{"compound": "Ag2SnSTe2", "space_group": "Cmc21", "method": "MS-B86bl", "remark": "doubtful: the gap is so narrow that the bands may be crossed or inverted", "calculated Eg [eV]": 0.02}
{"compound": "Ag2CuSbSe4(100) surface", "space_group": "I-42m", "system": "11.5 Å thick", "method": "rev-vdW-DF2", "calculated Eg [eV]": 0.00}
{"compound": "HfNi6Ge6", "space_group": "P6/mmm", "method": "DFT-PBEsol", "calculated Eg [eV]": 0.00}
{"compound": "Cs3K2AgSb2", "space_group": "C2/m", "method": "DFT-HSE06", "calculated Eg [eV]": 1.53}
{"compound": "Mg2STe(11-20) surface", "space_group": "R3m", "system": "8.5 Å thick", "method": "DFT-PBEsol", "calculated Eg [eV]": 2.38}
{"compound": "TlHfS2F", "space_group": "P21/m", "system": "(100) surface, 15.0 Å film", "method": "DFT-r2SCAN", "calculated Eg [eV]": 1.84}
{"compound": "MgYAu2", "space_group": "P4/mmm", "method": "r²SCAN+SOC", "calculated Eg [eV]": 0.00}
{"compound": "VAlO3(100) surface", "space_group": "P21/m", "system": "9.8 Å thick", "method": "vdW-DF2", "remark": "not the ground state", "calculated Eg [eV]": 0.26}
{"compound": "V5MoFe4", "space_group": "P4/mmm", "method": "DFT-r2SCAN", "remark": "doubtful", "calculated Eg [eV]": 0.00}
{"compound": "Ge2O3", "space_group": "R-3", "method": "r²SCANh", "calculated Eg [eV]": 3.82}
{"compound": "Nb4NiP(101) surface", "space_group": "P4/mcc", "system": "3.8 Å thick", "method": "HISS", "calculated Eg [eV]": 0.00}
{"compound": "PtNi3", "space_group": "C2/m", "method": "DFT-HSE06", "calculated Eg [eV]": 0.00}
{"compound": "PbSn5Te6", "space_group": "C2/m", "method": "HSEsol", "calculated Eg [eV]": 0.37}
{"compound": "RbNa4I5", "space_group": "C2/m", "system": "(110) surface, 8.8 Å film", "method": "DFT-HSE06", "calculated Eg [eV]": 4.41}
{"compound": "CaCu2GaGe", "space_group": "Imm2", "method": "TM", "calculated Eg [eV]": 0.00}
{"compound": "Ti3Mo2", "space_group": "R-3m", "system": "(0001) surface, 4.6 Å film", "method": "HSE12s", "calculated Eg [eV]": 0.00}
{"compound": "Mg2ScCu(100) surface", "space_group": "I4/mmm", "system": "4.5 Å thick", "method": "DFT-PBEsol", "calculated Eg [eV]": 0.00}
{"compound": "Zr2AgIn(110) surface", "space_group": "P4/mmm", "system": "4.4 Å thick", "method": "vdW-DF-C09", "calculated Eg [eV]": 0.00}
{"compound": "YbAl3", "system": "(311) film, about 8 Å thick, with Ga for the outermost Al", "method": "DFT-HSE06", "calculated Eg [eV]": 0.00}
{"compound": "HfPdAu2", "space_group": "Pmmn", "system": "(001) surface, 5.0 Å film", "method": "MS0", "calculated Eg [eV]": 0.00}
{"compound": "Co3PtPd2(100) surface", "space_group": "C2/m", "system": "5.5 Å thick", "method": "DFT-HSE06", "calculated Eg [eV]": 0.00}
{"compound": "Mg2Zn3S4Se", "space_group": "Imm2", "method": "DFT-HSE06", "calculated Eg [eV]": 3.33}
{"compound": "CaSb2F12", "space_group": "C2", "system": "two-dimensional (2D) nanosheet, 2L", "method": "r²SCAN+D4", "calculated Eg [eV]": 5.86}
{"compound": "HfCu2(10-11) surface", "space_group": "P6/mmm", "system": "15.6 Å thick", "method": "DFT-HSE06", "calculated Eg [eV]": 0.00}